Calculated properties

| Crystal | System | Theory | Remark | Adsorption energy for molecular (undissociated) adsorption, negative if favorable [eV] |
|---|---|---|---|---|
| clean Ru(0001) | bis(ethylcyclopentadienyl)ruthenium adsorbed on a full inhibitor layer of butyltrihydroxysilane (bound by Si(nBu)(OH)3 → SiC4H11O3* + ½ H2; 5.1 per nm²), less one molecule per cell,, 1.57 nm² cell | rev-vdW-DF2//r2SCAN+rVV10 | not checked against measurements; the reference layer relaxed to a lower form | -0.53 |